Simulation summary

compound  space group  case  functional  result
orthorhombic Cd2BeO3  Imm2, #44  under biaxial strain of -2.4% in the (001) plane  DFT (PBEsol)  frequency of the lowest Γ-point optical mode (negative values denote imaginary frequencies) 55.11 cm^-1
Ni2CuAl  Pmmm  -  DFT (PBEsol)  frequency of the lowest Γ-point optical mode (negative values denote imaginary frequencies) 177.7 cm^-1; electron-phonon coupling strength λ 0.130; mean free path of electrons at room temperature 22.06 nm